{"formula": "gaseous RhCp(NCMe)", "case": "name: (acetonitrile)(cyclopentadienyl)rhodium", "xc": "PBE0-D3(BJ)//ωB97X-D3(BJ)", "relative electronic energy of the triplet (singlet = 0) [eV]": 0.41}
{"formula": "gaseous Co(EtCp)(OH)⁺", "case": "singlet, cation of: (ethylcyclopentadienyl)(hydroxo)cobalt", "xc": "r²SCAN-D4//ωB97X-D3(BJ)", "remark": "the triplet is spin-contaminated, so the true gap may differ much; a ground state's spin is unsure", "relative electronic energy of the triplet (singlet = 0) [eV]": 0.49}